Computed values

| formula | system | theory | remark | core-level W 4f7/2 binding energy (from the Fermi level, calibrated to one measured line) [eV] | core-level W 4f7/2 binding-energy shift (relative to the substrate's own line) [eV] |
|---|---|---|---|---|---|
| clean W(110) surface | surface W atom (bonded to 10 W, and to Cl and Al of the adsorbate; 0.1 Å above the adsorbate-free surface's top heavy atom) beside reacted AlMe2Cl (split into C2H6Al (on W) and Cl (on W)), adsorption density 0.88 nm⁻² | RPBE ΔSCF on r2SCAN+rVV10 geometries | its lab check passed, but had no case like this; other products may be lower | 31.26 | -0.13 |